Task: estimate the transition-state theory on optB88-vdW//r2SCAN+rVV10 result for the reaction Cl* + aniline → NHPh* + HCl on HfO2(-111) (monoclinic, chlorinated, terminal Cl 2.3/nm², bridging Cl 6.9/nm²) (1.31 nm² supercell, gas pressure 10 Pa) (remark: not checked against measurements; includes the strain of a crowded layer).
Answer: log10 k_des (k_des in s⁻¹) for the gaseous product at 250 °C 12.9

Q: What does transition-state theory on optB88-vdW//r2SCAN+rVV10 give for the reaction [C5H7O2]* + Mo(PhEt)2 → [C5H7O2]Mo(PhEt)* + PhEt (Mo(PhEt)2 = bis(ethylbenzene)molybdenum) at a full inhibitor layer of acetylacetone (enol) (bound by Hacac + OH* → C5H7O2* + H2O; 3.6 per nm²), less one molecule per cell, on a-Al2O3 slab with 7.2 surface OH per nm² (1.11 nm² supercell, gas pressure 10 Pa) (remark: not checked against measurements; one patch of a glass that a learned potential made; the slab has a lower form; with estimated vibrations)?
A: The log10 k_des (k_des in s⁻¹) for the gaseous product at 250 °C is 11.9.

Q: What does transition-state theory on optB88-vdW//r2SCAN+rVV10 give for the reaction O-H* + Ru(EtCp)2 → O-Ru(EtCp)* + EtCpH (Ru(EtCp)2 = bis(ethylcyclopentadienyl)ruthenium) at a full inhibitor layer of dichlorodimethylsilane (bound by SiMe2Cl2 + H* → SiC2H6Cl* + HCl; 2.8 per nm²) on a-SiO2 slab with 4.1 surface OH per nm² (1.45 nm² supercell, gas pressure 10 Pa) (remark: not checked against measurements; one patch of a glass that a learned potential made; the slab has a lower form; with estimated vibrations)?
A: The log10 k_des (k_des in s⁻¹) for the gaseous product at 250 °C is 12.6.